DFT results

At the r²SCAN level, titanium silicon carbide (P6₃/mmc, No. 194) shows a clamped-ion B under isotropic strain of 207 GPa.